With ωB97X-D3(BJ), we obtain for the gas-phase protolysis Rh(CH2CHCH2)3 + CH3C(O)OH → Rh(CH2CHCH2)2(CH3C(O)O) + CH3CHCH2 a Rh–C bond distance (reacting bond, first reactant) of 2.13 Å, a MBO of the reacting Rh–C bond in reactant 1 of 1.77, a Hirshfeld partial charge on the Rh atom of the first reactant of 0.39 e, a length of the hydrogen–oxygen bond that reacts in the second reactant of 0.97 Å and a MBO of the reacting H–O bond in reactant 2 of 0.95.
With ωB97X-D3(BJ), we obtain for the transition state of the gas-phase protolysis Rh(CH2CHCHCH2)Cp + CH3CH2OH → Rh(CH2CHCHCH2)(CH3CH2O) + CpH (singlet pathway) a d(Rh–C) of the breaking bond of 2.35 Å, a Mayer bond order of the breaking Rh–C bond of 0.78, a d(H–O) of the breaking bond of 1.29 Å, a Mayer bond order of the breaking H–O bond of 0.33, a forming Rh–O bond length of 2.02 Å and a Rh–O Mayer bond order (forming bond) of 0.38.
Calculations on the gas-phase protolysis Rh(EtCp)(chd) + HI → Rh(chd)I + EtCpH (EtCpH: 1-ethylcyclopentadiene, chd: 1,3-cyclohexadiene) with ωB97X-D3(BJ) yield a Rh–C bond distance (reacting bond, first reactant) of 2.21 Å, a MBO of the reacting Rh–C bond in reactant 1 of 1.84, a Hirshfeld partial charge on the Rh atom of the first reactant of 0.33 e, a length of the hydrogen–iodine bond that reacts in the second reactant of 1.61 Å and a MBO of the reacting H–I bond in reactant 2 of 0.99.